{"formula": "H-covered Si(111) with one adatom bound to each topmost Si", "case": "etch step (*Si)GeCl3 + H2O(g) → *SiH + GeCl3(OH)(g) (H2O breaking the last Ge-Si back bond), 1.15 nm² slab model", "xc": "r2SCAN+rVV10", "remark": "not checked against measurements", "energy of adsorption before reaction (negative = favourable) [eV]": -0.26, "relative energy of the separated products (separated reactants = 0) [eV]": 0.50, "ΔE_rxn from isolated reactants to adsorbed products (before desorption) [eV]": 0.20, "energy required to desorb the volatile reaction product [eV]": 0.30}
{"formula": "amorphous ternary oxide containing indium and zinc in a mole ratio of 1 to 3", "case": "In atom (bonded to 5 O at 2.03 to 2.26 Å), pristine structure from quench run 3", "xc": "HSE06 on r2SCAN geometries", "remark": "such values missed their lab check, which had only other elements; a learned potential made the glass", "¹¹⁵In C_Q [MHz]": -308}
{"formula": "SnO2 (P42/mnm) doped on the Sn site at an atomic ratio Ta/(Ta + Sn) = 3.12% (8.6×10²⁰ cm⁻³)", "case": "periodically repeated neutral dopants, lattice constants fixed at the undoped r2SCAN values, no SOC", "xc": "TASK on r2SCAN geometries", "remark": "not checked against measurements", "mean energy of the lowest Ta d level in the conduction band (above the valence band edge) [eV]": 4.00, "bottom of the lowest Ta d level in the conduction band (above the valence band edge) [eV]": 3.93, "top of the lowest Ta d level in the conduction band (above the valence band edge) [eV]": 4.07, "filling of the lowest Ta d level in the conduction band [%]": 0.0, "share on Ta of the lowest Ta d level in the conduction band [%]": 65}
{"formula": "acetylacetone (enol) adsorbed on Ge(100)-(2×1), with one Cl on each dimer atom", "case": "intact molecule, surface coverage 0.78 nm^-2", "xc": "r2SCAN+rVV10", "shortest nonbonded C···Cl distance between adsorbate C and surface Cl [angstrom]": 3.16}